{"formula": "MoNiAl2", "sg": "Fm-3m", "case": "+1% biaxial strain in the (001) plane", "xc": "PBEsol", "wavenumber of the lowest-lying optical phonon at the Brillouin zone centre (negative if imaginary) [cm-1]": 177.2, "basal-plane resistivity due to electron-phonon scattering at 300 K [uOhm cm]": 30.29, "phonon-limited resistivity along the c axis at 300 K [uOhm cm]": 34.51, "electron-phonon mass enhancement parameter λ": 0.866, "electron mean free path (EMFP) at 300 K [nm]": 2.504}
{"formula": "PSb3", "sg": "P-1", "xc": "rVV10", "wavenumber of the lowest-lying optical phonon at the Brillouin zone centre (negative if imaginary) [cm-1]": 41.87}
{"formula": "AlAsInSb", "sg": "Pmmn", "xc": "PBEsol", "wavenumber of the lowest-lying optical phonon at the Brillouin zone centre (negative if imaginary) [cm-1]": 44.72}
{"formula": "Nb2CuCS2", "sg": "P3m1", "xc": "SevenNet-0 (machine-learned potential)", "wavenumber of the lowest-lying optical phonon at the Brillouin zone centre (negative if imaginary) [cm-1]": 78.51}
{"formula": "BaBi2LaPt2", "sg": "P-3m1", "xc": "HSE06", "wavenumber of the lowest-lying optical phonon at the Brillouin zone centre (negative if imaginary) [cm-1]": 37.80}
{"formula": "rutile O2Sn", "case": "uniaxially strained by -0.8% along [110]", "xc": "PET-OMat-S (machine-learned potential)", "wavenumber of the lowest-lying optical phonon at the Brillouin zone centre (negative if imaginary) [cm-1]": 15.93}
{"formula": "Ge2SSe", "sg": "I-42d", "xc": "PBEsol", "wavenumber of the lowest-lying optical phonon at the Brillouin zone centre (negative if imaginary) [cm-1]": -118.7}
{"formula": "Ca2F2S", "sg": "P-3m1", "case": "applied [0001]–[1-100] shear of +4.5%", "xc": "PBEsol", "wavenumber of the lowest-lying optical phonon at the Brillouin zone centre (negative if imaginary) [cm-1]": 147.0, "one-third of the trace of the high-frequency dielectric tensor": 3.452, "n_∞ (orientational average)": 1.858}
{"formula": "HfSnW", "sg": "I4/mmm", "xc": "HSE06", "wavenumber of the lowest-lying optical phonon at the Brillouin zone centre (negative if imaginary) [cm-1]": 70.89}
{"formula": "La2MgPt2", "sg": "Immm", "xc": "SevenNet-0 (machine-learned potential)", "remark": "doubtful: it relaxed to a cell whose proportions differ from the given one's by over 8%", "wavenumber of the lowest-lying optical phonon at the Brillouin zone centre (negative if imaginary) [cm-1]": 49.43}
{"formula": "1T-HfS2", "sg": "P-3m1", "case": "at 4 GPa", "xc": "PET-OMAD-S+D3(BJ) (machine-learned potential)", "wavenumber of the lowest-lying optical phonon at the Brillouin zone centre (negative if imaginary) [cm-1]": 169.6}
{"formula": "Lu2S7Zr2", "sg": "Fd-3m", "xc": "PBEsol", "wavenumber of the lowest-lying optical phonon at the Brillouin zone centre (negative if imaginary) [cm-1]": -96.05}
{"formula": "PdAg", "sg": "P-6m2", "xc": "PBEsol", "wavenumber of the lowest-lying optical phonon at the Brillouin zone centre (negative if imaginary) [cm-1]": 81.06, "basal-plane resistivity due to electron-phonon scattering at 300 K [uOhm cm]": 3.521, "phonon-limited resistivity along the c axis at 300 K [uOhm cm]": 3.058, "electron-phonon mass enhancement parameter λ": 0.144, "electron mean free path (EMFP) at 300 K [nm]": 31.41}
{"formula": "Sr2CaIn3Bi6", "sg": "C2/m", "case": "+4.5% shear strain between [001] and [010]", "xc": "PET-OMat-S (machine-learned potential)", "wavenumber of the lowest-lying optical phonon at the Brillouin zone centre (negative if imaginary) [cm-1]": 19.60}
{"formula": "Au2Ba", "sg": "P6/mmm", "xc": "PET-OMat-S (machine-learned potential)", "wavenumber of the lowest-lying optical phonon at the Brillouin zone centre (negative if imaginary) [cm-1]": 44.52}
{"formula": "ThSe2Cl2", "sg": "C2/m", "case": "-3% biaxial strain in the (001) plane", "xc": "r2SCAN+D3(BJ)", "wavenumber of the lowest-lying optical phonon at the Brillouin zone centre (negative if imaginary) [cm-1]": 39.16}
{"formula": "Pb2TeI2", "sg": "R-3m", "xc": "optB88-vdW", "wavenumber of the lowest-lying optical phonon at the Brillouin zone centre (negative if imaginary) [cm-1]": 37.43}
{"formula": "InOSr3", "sg": "Pm-3m", "case": "ε_biax = -2% in the (001) plane", "xc": "HSE03", "wavenumber of the lowest-lying optical phonon at the Brillouin zone centre (negative if imaginary) [cm-1]": 78.92}
{"formula": "Al2NbRhRu2", "sg": "P4mm", "xc": "PBEsol", "wavenumber of the lowest-lying optical phonon at the Brillouin zone centre (negative if imaginary) [cm-1]": 111.5}
{"formula": "Ni2InAuSn2", "sg": "P-4m2", "case": "on the lattice of Cu2InAuSn2", "xc": "r²SCAN", "wavenumber of the lowest-lying optical phonon at the Brillouin zone centre (negative if imaginary) [cm-1]": 60.79}
{"formula": "AlCuNiTi", "sg": "F-43m", "case": "ε_biax = -1% in the (001) plane", "xc": "EAM (force field)", "wavenumber of the lowest-lying optical phonon at the Brillouin zone centre (negative if imaginary) [cm-1]": 161.4}
{"formula": "MnNb3Ta2", "sg": "R-3m", "xc": "PBEsol", "wavenumber of the lowest-lying optical phonon at the Brillouin zone centre (negative if imaginary) [cm-1]": 99.40}
{"formula": "Ti4C2AsP", "sg": "P-6m2", "xc": "PBEsol", "wavenumber of the lowest-lying optical phonon at the Brillouin zone centre (negative if imaginary) [cm-1]": 135.2, "basal-plane resistivity due to electron-phonon scattering at 300 K [uOhm cm]": 48.45, "phonon-limited resistivity along the c axis at 300 K [uOhm cm]": 29.87, "electron-phonon mass enhancement parameter λ": 0.582, "electron mean free path (EMFP) at 300 K [nm]": 3.600}
{"formula": "NbS2Se2W", "sg": "P3m1", "xc": "rVV10", "wavenumber of the lowest-lying optical phonon at the Brillouin zone centre (negative if imaginary) [cm-1]": 21.56}
{"formula": "Cd2HgTe4Zn", "sg": "P3m1", "case": "applied [0001]–[11-20] shear of +4.5%", "xc": "Stillinger-Weber (force field)", "wavenumber of the lowest-lying optical phonon at the Brillouin zone centre (negative if imaginary) [cm-1]": 31.42}
{"formula": "orthorhombic perovskite GaLaO3", "case": "ε_biax = -1.5% in the (001) plane", "xc": "PBEsol", "wavenumber of the lowest-lying optical phonon at the Brillouin zone centre (negative if imaginary) [cm-1]": 56.26, "one-third of the trace of the high-frequency dielectric tensor": 5.085, "n_∞ (orientational average)": 2.255}
{"formula": "chalcopyrite N2SiZn", "case": "ε_biax = +3% in the (110) plane", "xc": "PET-MAD-S 1.6 (machine-learned potential)", "wavenumber of the lowest-lying optical phonon at the Brillouin zone centre (negative if imaginary) [cm-1]": 172.7}
{"formula": "C4HfTi4", "sg": "I4/m", "xc": "MACE-MPA-0 (machine-learned potential)", "wavenumber of the lowest-lying optical phonon at the Brillouin zone centre (negative if imaginary) [cm-1]": 131.7}
{"formula": "AlGaS2", "sg": "P-6m2", "xc": "HSE06+D3", "wavenumber of the lowest-lying optical phonon at the Brillouin zone centre (negative if imaginary) [cm-1]": 15.99}
{"formula": "GaLi2", "sg": "Cmcm", "case": "uniaxially strained by -2% along [010]", "xc": "PBEsol", "wavenumber of the lowest-lying optical phonon at the Brillouin zone centre (negative if imaginary) [cm-1]": 61.79}
{"formula": "NaTe", "sg": "P63/mmc", "xc": "PBEsol", "wavenumber of the lowest-lying optical phonon at the Brillouin zone centre (negative if imaginary) [cm-1]": 25.34}
{"formula": "Cu3Au-type MnPt3", "xc": "r²SCAN", "wavenumber of the lowest-lying optical phonon at the Brillouin zone centre (negative if imaginary) [cm-1]": 119.4}